{"compound": "Al3As2Ga3Sb4", "space_group": "Pmm2", "method": "BLYP", "volume [Å³/atom]": 29.9}